Computed values

AlAu8Zn2 (C2/m) / r2SCAN meta-GGA / DOS at EF 0.27 per eV per atom
InN3Ti4 (P6_3/mmc) / r2SCAN meta-GGA / DOS at EF 0.23 per eV per atom
LaRh3GaB (Cmcm) / r2SCAN meta-GGA / DOS at EF 0.16 per eV per atom
Cu2SnY5 (I4/mcm) / r2SCAN meta-GGA / DOS at EF 0.90 per eV per atom